Computed values

Task: estimate the hybrid DFT (HSE06) result for the (11-20) rhombohedral KNCO surface (No. 160) (10.4 Å film).
Answer: CBM depth below vacuum 1.0 eV

Task: estimate the DFT (r2SCAN) result for the (10-10) trigonal Zn2MgF6 surface (No. 162) (13.3 Å film).
Answer: CBM depth below vacuum 2.9 eV

Task: estimate the HSE03 result for the (010) monoclinic Sn2PbCs2Te4 surface (No. 12) (8.8 Å film).
Answer: CBM depth below vacuum 3.4 eV

Q: What does DFT-PBEsol give for the (11-20) rhombohedral Zn2HgS2Se surface (No. 160) (3.9 Å film)?
A: The CBM depth below vacuum is 3.7 eV.